Ba2TlPCl2 (P-6m2) was studied in DFT-PBEsol, where its volume equals 33.5 Å³ per atom.